Computed values

Compound & Space group & System & Functional & Remark & Energy of formation [eV] \\
\hline
S$_4$TaW & P-6m2 & $\mathrm{V_{S}}$[0] (next to 3 Ta), relative to the pure elements, supercell of 24 atoms & DFT-LDA & doubtful: it includes the strain energy of another functional's geometry & 3.03 \\
Si9Ge3N16 & P1 & neutral Ge-on-Si antisite (site 9 of 9), 28-atom cell, from the pure elements & PET-OMat-S+D3(BJ) (machine-learned potential) & - & 2.59 \\
O$_3$SSn$_2$ & R-3m & $\mathrm{Sn_{i}}$[0], relative to the pure elements, supercell of 24 atoms & DFT (PBEsol) & - & 1.24 \\
α-quartz SiO2 & P3121 & neutral Li interstitial, 27-atom cell, Si-rich & MACE-MPA-0 (machine-learned potential) & - & -0.75 \\
TiMo3S8 & P-6m2 & neutral Mo vacancy (site 2 of 2), 36-atom cell, from the pure elements & DFT-LDA & doubtful: it includes the strain energy of another functional's geometry & 7.13 \\
As$_5$Ga$_4$In$_2$Sb & P3m1 & $\mathrm{V_{As}}$[0] (site 1 of 5), relative to the pure elements, supercell of 36 atoms & PBE+D3(BJ) & doubtful: it includes the strain energy of another functional's geometry & 2.99 \\
ordered ZnSe$_{0.5}$Te$_{0.5}$ & Cm & $\mathrm{Se_{Te}}$[0], -1.5% biaxial (11-20) strain, 32-atom supercell, elemental reference states & MACE-MPA-0 (machine-learned potential) & - & -0.60 \\
Sn3S2Se4 & P3m1 & neutral Se vacancy (site 4 of 4), 36-atom cell, from the pure elements & PET-OMat-S+D3(BJ) (machine-learned potential) & - & 1.38 \\